Simulation summary

[harmonic transition-state theory on RPBE//rev-vdW-DF2] the reaction MoO(CH3)F3* → MoOF3* + CH3* on Mo(110): log10(k_f/s⁻¹) at 200 °C = 9.8, log10(k_f/s⁻¹) at 300 °C = 10.4, log10(k_f/s⁻¹) at 400 °C = 10.8, 300 °C reverse rate constant per site at unit coverages, log10(k/s⁻¹) = 2.1
[harmonic transition-state theory on optB88-vdW//rev-vdW-DF2] cyclo[C(CHCH3)CHCHCHCHCH]_ad + O_ad → cyclo[C(CHCH2)CHCHCHCHCH]_ad + OH_ad on the (10-11) surface of Ru (remark: the same calculation in rev-vdW-DF2 missed its lab check on barriers): log10 of the forward reaction rate per site in s⁻¹ at unit coverages and 200 °C = 0.0, log10 of the forward reaction rate per site in s⁻¹ at unit coverages and 300 °C = 2.2, log10 of the forward reaction rate per site in s⁻¹ at unit coverages and 400 °C = 3.8, 300 °C reverse rate constant per site at unit coverages, log10(k/s⁻¹) = 3.4